DFT results

* RhPdPtSb (space group P4/nmm, #129): r2SCAN meta-GGA maximum ρλ over the transport axes 19.6 ×10⁻¹⁶ Ω m²
* ScCo2Ga (space group P4/mmm, #123): r2SCAN meta-GGA magnitude of the Co quadrupole coupling constant 22.0 MHz, highest ν_NQR(Co) 4.64 MHz, electric field gradient V_zz at Ga 6.52 ×10²¹ V/m², Ga quadrupolar asymmetry parameter η_Q 0.00, magnitude of the Ga quadrupole coupling constant 27.0 MHz, highest ν_NQR(Ga) 13.5 MHz
* Zr2CBi (space group R-3m): r2SCAN meta-GGA mean imaginary part of the interband dielectric function from 800 to 2500 nm 28
* TaBrCl4 (space group P-1, #2): r2SCAN+rVV10 computed direct gap E_g,dir with spin-orbit coupling included 2.68 eV
* BaMg2Ag4Al (space group R-3m): r2SCAN meta-GGA reflection dip wavelength λ_dip 610 nm, R_min at the reflectivity dip 55 %
* Zr2BrCl5 (space group Amm2, #38): r2SCAN+rVV10 electron density-of-states effective mass 4.6 mₑ, 300 K effective density of conduction-band states N_C 2.4e+20 cm^-3, splitting between the lowest and second-lowest conduction bands 0.09 eV, effective mass (holes) 0.29 mₑ, DOS effective mass m*_DOS (holes) 4.8 mₑ, valence band effective density of states N_v at 300 K 2.6e+20 cm^-3
* SbAs3Se6 (space group P2_1/m, #11): r2SCAN+rVV10 ⟨q_Bader⟩(Sb) 1.01 e, ⟨q_Bader⟩(As) 0.61 e, ⟨q_Bader⟩(Se) -0.47 e
* SrCrN3 (space group Cmcm): r2SCAN meta-GGA Fermi-level DOS projected onto Sr 4d orbitals (per eV per Sr atom) 0.028, Fermi-level DOS projected onto Cr 3d orbitals (per eV per Cr atom) 0.14, Fermi-level DOS projected onto N 2p orbitals (per eV per N atom) 0.074